Task: estimate the HISS result for a LaYAgCu(110) slab [P4mm, tetragonal] (film 7.5 angstroms in thickness).
Answer: electronic density of states near the Fermi level (within about 0.2 eV) 0.647 states/eV per atom

Q: What does PET-MAD-S 1.6 (machine-learned potential) give for a Ga substitutional on Ge (Ga(Ge)) in Sr2GeAsSb [P-1, triclinic] (1 out of 6)?
A: The substitution energy E_sub is -0.40 eV.

Task: estimate the rev-vdW-DF2 result for a 2D slab of ordered ZrSe0.5Te1.5 [Pm, monoclinic] (2 monolayers).
Answer: electronic density of states near the Fermi level (within about 0.2 eV) 0.245 states/eV per atom

Task: estimate the r²SCAN result for a slab model of the (100) surface of Ag8Ge (thickness of about 9 Å, with substitution of the outermost Ag by Li).
Answer: theoretical Eg 0.00 eV

Q: What does MACE-MPA-0 (machine-learned potential) give for CaNi4Sb2 [P4_2/mnm, tetragonal]?
A: The cell volume per atom is 16.4 Å³/atom.

Q: What does r²SCAN give for a CaAg4P2(001) slab [P4_2/mnm, tetragonal] (film 4.1 angstroms in thickness)?
A: The average nearest-neighbor distance is 2.516 Å, the extent of the slab's atomic coordinates along the surface normal is 2.146 Å and the separation of the closest pair of atoms is 2.450 Å.

Q: What does HISS give for a 2D slab of Sb6S4Se2Te3 (remark: doubtful)?
A: The valence band maximum below the vacuum level is 5.42 eV.

Q: What does EAM (force field) give for a Pt5PdCu6(001) slab [P2/m, monoclinic] (film 13.0 angstroms in thickness)?
A: The surface formation energy is 2.37 J m⁻².

Q: What does LDA give for a vanadium digermanide(11-20) slab [P6_222, hexagonal] (film 6.3 angstroms in thickness)?
A: The work function is 4.42 eV.

Task: estimate the rev-vdW-DF2 result for VSeSH [Pm].
Answer: median energy of optical transitions 3.244 eV, ΔH_mix relative to VSe2H (R3m) and VS2H (R3m) -0.832 meV atom⁻¹ and direction-averaged hole mass mh (harmonic mean) 2.283 m₀

Q: What does LDA give for CaPbGeO4 [Fdd2]?
A: The theoretical Eg is 2.91 eV.

Q: What does r²SCAN give for the neutral H interstitial (H(i)) in BaSbAsO6 [P312, trigonal] (27-atom host supercell)?
A: The maximum displacement of a host atom from its unrelaxed position is 0.916 Å.